First-principles data

When AgIn5Se8 (P-42m) is calculated with r²SCAN+rVV10, the splitting of the top two valence bands is 0.00 eV.

We ran r²SCAN+rVV10 on KTl₅Cl₆ (C2/m) and found that its splitting of the top two valence bands is 0.31 eV.

We ran r²SCAN+rVV10 on lithium tin trichloride (R3c) and found that its splitting of the top two valence bands is 0.00 eV.

When Li₂Cd₃(SeO₃)₄ (P-1) is calculated with r2SCAN, the splitting of the top two valence bands is 0.23 eV.

When C₁₂H₈Br₂GeN₂ (C2/c) is calculated with r²SCAN+rVV10, the splitting of the top two valence bands is 0.05 eV.

We ran r2SCAN on InHfTaO₆ (P-31c) and found that its splitting of the top two valence bands is 0.00 eV.

When CsGaS₂-mC16 (C2/c) is calculated with r²SCAN+rVV10, the splitting of the top two valence bands is 0.10 eV.

We ran r2SCAN on GaSnSbO₆ (P-31c) and found that its splitting of the top two valence bands is 0.00 eV.

When C₁₃H₁₉ClO₄ (P2₁) is calculated with r²SCAN+rVV10, the splitting of the top two valence bands is 0.00 eV.

We ran r2SCAN on spinel hafnium(IV) nitride and found that its splitting of the top two valence bands is 0.00 eV.

We ran r2SCAN on Tl₂PO₃ (Pbca) and found that its splitting of the top two valence bands is 0.00 eV.

When CdZn₃Al₈S₁₆ (R3m) is calculated with r2SCAN, the splitting of the top two valence bands is 0.00 eV.

We ran r²SCAN+rVV10 on C₆H₈FNO₂ (P4₁) and found that its splitting of the top two valence bands is 0.00 eV.

We ran r2SCAN on orthorhombic lanthanum lutetium oxide and found that its splitting of the top two valence bands is 0.00 eV.

When KSb₂(PO₄)(SO₄)₂ (P-1) is calculated with r2SCAN, the splitting of the top two valence bands is 0.00 eV.

When BaLaAlSe₄ (P2₁/m) is calculated with r²SCAN+rVV10, the splitting of the top two valence bands is 0.28 eV.